First-principles data

Task: estimate the r²SCAN on r²SCAN+rVV10 geometries result for a Si atom (bonded to 3 Cl and Si; one of 2 alike) of intact adsorbed Si2Cl6 on pristine W(110) (at a coverage of 0.88/nm²) (remark: at best metastable, as a reacted form is lower).
Answer: Bader atomic charge q(Si) in the electronic ground state 2.11 e, atoms-in-molecules (AIM) charge on Si with the core vacancy present and its charge counted 0.98 e and adsorbate's uptake of Bader electrons in response to core ionisation (overstates the charge transfer) 0.99

Task: estimate the r²SCAN on r²SCAN+rVV10 geometries result for a surface Si atom (bonded to F and 3 Si, and to N of the adsorbate; 1.2 Å below the adsorbate-free surface's top heavy atom) beside intact adsorbed Zr(NMe2)4 on Si(100)-(2×1) with two F atoms per dimer, one at each end (at a coverage of 0.85/nm²) (remark: at best metastable, as a reacted form is lower).
Answer: Bader atomic charge q(Si) in the electronic ground state 1.22 e and atoms-in-molecules (AIM) charge on Si with the core vacancy present and its charge counted 0.10 e